Crystal; Symmetry; System; Functional; Result
Ta6CN2; P312; -; PET-OMAD-S (machine-learned potential); "elastic stiffness constant C44 154.3 GPa; Poisson's ratio (Hill) 0.283; longitudinal wave velocity of the polycrystalline aggregate 5.310 km s⁻¹; transverse elastic wave velocity in the polycrystal 2.920 km s⁻¹; Debye temperature from elastic wave velocities 409.5 K"
Ti4CuAg; P4/mmm; -; EAM (force field); lowest optical-branch frequency at the BZ center (negative for an imaginary mode) 82.09 cm^-1
Hf2NbInC; P4/mmm; -; DFT-PBEsol; formation energy -0.43 eV atom⁻¹
Cd2OS; P3m1; at 1 GPa; r²SCANh; theoretical minimum direct band gap 0.515 eV